| Compound | System | Functional | Remark | Lower bound on log10 of the ratio of uptake rates, Co(0001) to SiOCH, at 150 °C | Upper end of the range of log10(rate on Co(0001) / rate on SiOCH) for uptake at 150 °C |
|---|---|---|---|---|---|
| bare Co(0001) vs. methylated a-SiO₂ as a SiOCH model (2.8 nm⁻² Si-CH₃, 1.4 nm⁻² OH) | initial uptake of bis(ethylcyclopentadienyl)ruthenium after the inhibitor acetylacetone (enol) (100 Pa; a layer with a one-molecule gap in each cell wherever it stays), precursor partial pressure 10 Pa | transition-state theory on optB88-vdW//r²SCAN+rVV10 (no better than guessing on published processes) | r2SCAN+rVV10 missed its lab check on sticking probabilities; first steps on ideal surfaces, not a film's selectivity; one patch of a glass that a learned potential made; the limits are for a further step that takes 1 s or no time; the slab may have a lower form; this approach missed its lab check on selectivity; uptake on Co(0001) may be too high; uptake on SiOCH may be too high | 14.1 | 17.8 |